1. BaPbZr2O6 (space group Cm, monoclinic): r2SCAN lattice parameter along the a axis 5.979 angstrom, b-axis length 5.912 angstrom, length of lattice vector c 8.365 angstrom, mass per unit volume 6.997 g cm⁻³, average nearest-neighbor distance 2.160 angstrom, lattice angle β of the conventional cell 90.14 °
2. Pb2SbI (space group P3m1, trigonal): PBEsol lattice parameter along the a axis 4.563 angstrom, length of lattice vector c 8.765 angstrom, mass per unit volume 6.967 g cm⁻³, average nearest-neighbor distance 3.136 angstrom
3. MgTiS3 (space group P4mm): r2SCAN+D3(BJ) cell volume per atom 24 Å3/atom
4. Ca2SbCl (space group P3m1, trigonal): PBEsol E_form -1.5 eV per atom
5. ordered Hf0.5Ti0.5O2 (space group Pmn2_1, orthorhombic): optB88-vdW harmonic mean of the directional hole effective masses 2.058 mₑ
6. ordered Mg0.25Cd0.5Zn0.25Te (space group Cm, monoclinic): TPSS harmonic mean of the directional hole effective masses 0.253 mₑ
7. CdF2, ultrathin sheet: PBE E_vac − E_VBM 8.8 eV
8. KLaSn2O6 (space group Fm-3m): PBE mass per unit volume 6.164 g cm⁻³, average nearest-neighbor distance 2.219 angstrom, lattice parameter along the a axis 8.199 angstrom, ⟨dNN⟩ (K site, 12-fold coordination) 2.899 angstrom
9. Fe2PtPd (space group P4/mmm, tetragonal): PBEsol cell volume per atom 13 Å3/atom
10. β-InSe (space group P63/mmc), -1.5% biaxial strain in the (0001) plane: PBE+D3(BJ) lattice strain Δd/d0 of the (0001) planes 0.931 %
11. Ge (space group P6_3/mmc, hexagonal): PBEsol electronic DOS in a window of about ±0.2 eV centered on the Fermi energy 0.450 states/eV per atom
12. hexagonal close-packed Tc: vdW-DF-C09 electronic DOS in a window of about ±0.2 eV centered on the Fermi energy 1.014 states/eV per atom, average vF 5.393 10⁵ m/s, direction-averaged Drude plasma frequency 8.370 eV, intraband plasma energy for polarisation parallel to the basal plane 7.788 eV, c-axis Drude plasma frequency 9.425 eV, directionally averaged resistivity–mean free path product 4.792 10⁻¹⁶ Ω m²